Computed values

crystal & symmetry & system & theory & lattice constant a [Å] & lattice constant b [Å] & lattice constant c [Å] & density [g/cm³] & mean distance to the nearest neighbour [Å] & shortest distance from Pb to its first shell of neighbours [Å] \\
\hline
Ba4PbSeI2 & P2/m & -4.5% biaxial strain in the (001) plane & DFT-r2SCAN & 8.137 & 4.780 & 9.127 & 5.357 & 3.385 & 3.319 \\